Crystal, Symmetry, System, Functional, Remark, Result
AlAgSiO₄, "I-4, no. 82", valence-band holes, r²SCAN + SOC, "The holes are so heavy that they may hop rather than move in bands, which the calculation assumes", Seebeck coefficient at 600 K and a carrier concentration of 1e+18 cm⁻³ 843 μV K⁻¹; Seebeck coefficient at 600 K and a carrier concentration of 1e+19 cm⁻³ 644 μV K⁻¹; Seebeck coefficient at 600 K and a carrier concentration of 1e+20 cm⁻³ 446 μV K⁻¹; Seebeck coefficient at 600 K and a carrier concentration of 1e+21 cm⁻³ 247 μV K⁻¹
YAsTe, "Pnma, no. 62", valence-band holes, HSE06 + SOC, -, Seebeck coefficient at 600 K and a carrier concentration of 1e+18 cm⁻³ -24 μV K⁻¹; Seebeck coefficient at 600 K and a carrier concentration of 1e+19 cm⁻³ -24 μV K⁻¹; Seebeck coefficient at 600 K and a carrier concentration of 1e+20 cm⁻³ -19 μV K⁻¹; Seebeck coefficient at 600 K and a carrier concentration of 1e+21 cm⁻³ 14 μV K⁻¹
BaY6Si3B6O24F2, P3m1, electrons, HSE06 + SOC, -, Seebeck coefficient at 600 K and a carrier concentration of 1e+18 cm⁻³ -564 μV K⁻¹; Seebeck coefficient at 600 K and a carrier concentration of 1e+19 cm⁻³ -366 μV K⁻¹; Seebeck coefficient at 600 K and a carrier concentration of 1e+20 cm⁻³ -180 μV K⁻¹; Seebeck coefficient at 600 K and a carrier concentration of 1e+21 cm⁻³ -42 μV K⁻¹
PbAgSm, "P6₃mc, no. 186", conduction-band electrons, r²SCAN + SOC, "The undoped crystal's own electrons and holes change the coefficient by 10 μV/K or more up to 10²¹ per cm³ at 300 K, up to 10²¹ at 600 K and up to 10²¹ at 900 K, and the second set's often at heavier doping and lower temperature too. Those values hang on the overlap, and on giving electrons and holes the same relaxation time. r2SCAN can close a real gap. In the DFT code and without spin-orbit coupling, HSE06 gives these bands no gap", Seebeck coefficient at 600 K and a carrier concentration of 1e+18 cm⁻³ -29 μV K⁻¹; Seebeck coefficient at 600 K and a carrier concentration of 1e+19 cm⁻³ -30 μV K⁻¹; Seebeck coefficient at 600 K and a carrier concentration of 1e+20 cm⁻³ -32 μV K⁻¹; Seebeck coefficient at 600 K and a carrier concentration of 1e+21 cm⁻³ -37 μV K⁻¹
Li2O, Fm-3m, holes, r²SCAN + SOC, -, Seebeck coefficient at 600 K and a carrier concentration of 1e+18 cm⁻³ 829 μV K⁻¹; Seebeck coefficient at 600 K and a carrier concentration of 1e+19 cm⁻³ 631 μV K⁻¹; Seebeck coefficient at 600 K and a carrier concentration of 1e+20 cm⁻³ 433 μV K⁻¹; Seebeck coefficient at 600 K and a carrier concentration of 1e+21 cm⁻³ 240 μV K⁻¹
WP₂, "Cmc2₁, no. 36", valence-band holes, HSE06 + SOC, -, Seebeck coefficient at 600 K and a carrier concentration of 1e+18 cm⁻³ 3 μV K⁻¹; Seebeck coefficient at 600 K and a carrier concentration of 1e+19 cm⁻³ 3 μV K⁻¹; Seebeck coefficient at 600 K and a carrier concentration of 1e+20 cm⁻³ 3 μV K⁻¹; Seebeck coefficient at 600 K and a carrier concentration of 1e+21 cm⁻³ 6 μV K⁻¹
GeSe₂O₆, "P2₁/c, no. 14", conduction-band electrons, r²SCAN + SOC, -, Seebeck coefficient at 600 K and a carrier concentration of 1e+18 cm⁻³ -593 μV K⁻¹; Seebeck coefficient at 600 K and a carrier concentration of 1e+19 cm⁻³ -395 μV K⁻¹; Seebeck coefficient at 600 K and a carrier concentration of 1e+20 cm⁻³ -206 μV K⁻¹; Seebeck coefficient at 600 K and a carrier concentration of 1e+21 cm⁻³ -76 μV K⁻¹
Yb3PbO, Pm-3m, electrons, r²SCAN + SOC, "The undoped crystal's own electrons and holes change the coefficient by 10 μV/K or more up to 10²¹ per cm³ at 300 K, up to 10²¹ at 600 K and up to 10²¹ at 900 K, and the second set's often at heavier doping and lower temperature too. Those values hang on the overlap, and on giving electrons and holes the same relaxation time. r2SCAN can close a real gap", Seebeck coefficient at 600 K and a carrier concentration of 1e+18 cm⁻³ -82 μV K⁻¹; Seebeck coefficient at 600 K and a carrier concentration of 1e+19 cm⁻³ -82 μV K⁻¹; Seebeck coefficient at 600 K and a carrier concentration of 1e+20 cm⁻³ -82 μV K⁻¹; Seebeck coefficient at 600 K and a carrier concentration of 1e+21 cm⁻³ -77 μV K⁻¹
WTe₂, "P-6m2, no. 187", conduction-band electrons, r²SCAN + SOC, "The undoped crystal's own electrons and holes change the coefficient by 10 μV/K or more up to 10¹⁹ per cm³ at 900 K, and the second set's often at heavier doping and lower temperature too. Those values hang on the gap, and on giving electrons and holes the same relaxation time. r2SCAN usually makes a gap too narrow", Seebeck coefficient at 600 K and a carrier concentration of 1e+18 cm⁻³ -669 μV K⁻¹; Seebeck coefficient at 600 K and a carrier concentration of 1e+19 cm⁻³ -478 μV K⁻¹; Seebeck coefficient at 600 K and a carrier concentration of 1e+20 cm⁻³ -283 μV K⁻¹; Seebeck coefficient at 600 K and a carrier concentration of 1e+21 cm⁻³ -111 μV K⁻¹
B1 RbI, -, conduction-band electrons, r²SCAN + SOC, -, Seebeck coefficient at 600 K and a carrier concentration of 1e+18 cm⁻³ -445 μV K⁻¹; Seebeck coefficient at 600 K and a carrier concentration of 1e+19 cm⁻³ -252 μV K⁻¹; Seebeck coefficient at 600 K and a carrier concentration of 1e+20 cm⁻³ -93 μV K⁻¹
Ga₂AuAgTe₄, "I-4, no. 82", conduction-band electrons, r²SCAN + SOC, "The undoped crystal's own electrons and holes change the coefficient by 10 μV/K or more up to 10¹⁸ per cm³ at 600 K and up to 10¹⁸ at 900 K, and the second set's often at heavier doping and lower temperature too. Those values hang on the gap, and on giving electrons and holes the same relaxation time. r2SCAN usually makes a gap too narrow. HSE06 gives these bands a gap of 0.58 eV", Seebeck coefficient at 600 K and a carrier concentration of 1e+18 cm⁻³ -146 μV K⁻¹; Seebeck coefficient at 600 K and a carrier concentration of 1e+19 cm⁻³ -84 μV K⁻¹
Al4TiO8, C2/m, holes, r²SCAN + SOC, "The holes are so heavy that they may hop rather than move in bands, which the calculation assumes", Seebeck coefficient at 600 K and a carrier concentration of 1e+18 cm⁻³ 806 μV K⁻¹; Seebeck coefficient at 600 K and a carrier concentration of 1e+19 cm⁻³ 608 μV K⁻¹; Seebeck coefficient at 600 K and a carrier concentration of 1e+20 cm⁻³ 410 μV K⁻¹; Seebeck coefficient at 600 K and a carrier concentration of 1e+21 cm⁻³ 213 μV K⁻¹
Mg₅SrSb₄, "P-3m1, no. 164", valence-band holes, HSE06 + SOC, -, Seebeck coefficient at 600 K and a carrier concentration of 1e+18 cm⁻³ 471 μV K⁻¹; Seebeck coefficient at 600 K and a carrier concentration of 1e+19 cm⁻³ 285 μV K⁻¹; Seebeck coefficient at 600 K and a carrier concentration of 1e+20 cm⁻³ 131 μV K⁻¹; Seebeck coefficient at 600 K and a carrier concentration of 1e+21 cm⁻³ 39 μV K⁻¹
Cu₂YLaO₂Se₂, "P4mm, no. 99", valence-band holes, HSE06 + SOC, -, Seebeck coefficient at 600 K and a carrier concentration of 1e+18 cm⁻³ 621 μV K⁻¹; Seebeck coefficient at 600 K and a carrier concentration of 1e+19 cm⁻³ 425 μV K⁻¹; Seebeck coefficient at 600 K and a carrier concentration of 1e+20 cm⁻³ 243 μV K⁻¹; Seebeck coefficient at 600 K and a carrier concentration of 1e+21 cm⁻³ 102 μV K⁻¹
AlLiSe₂, "Pna2₁, no. 33", valence-band holes, r²SCAN + SOC, -, Seebeck coefficient at 600 K and a carrier concentration of 1e+18 cm⁻³ 655 μV K⁻¹; Seebeck coefficient at 600 K and a carrier concentration of 1e+19 cm⁻³ 458 μV K⁻¹; Seebeck coefficient at 600 K and a carrier concentration of 1e+20 cm⁻³ 269 μV K⁻¹; Seebeck coefficient at 600 K and a carrier concentration of 1e+21 cm⁻³ 113 μV K⁻¹
Al₂La₆SiS₁₄, "P3, no. 143", valence-band holes, HSE06 + SOC, -, Seebeck coefficient at 600 K and a carrier concentration of 1e+18 cm⁻³ 609 μV K⁻¹; Seebeck coefficient at 600 K and a carrier concentration of 1e+19 cm⁻³ 412 μV K⁻¹; Seebeck coefficient at 600 K and a carrier concentration of 1e+20 cm⁻³ 225 μV K⁻¹; Seebeck coefficient at 600 K and a carrier concentration of 1e+21 cm⁻³ 74 μV K⁻¹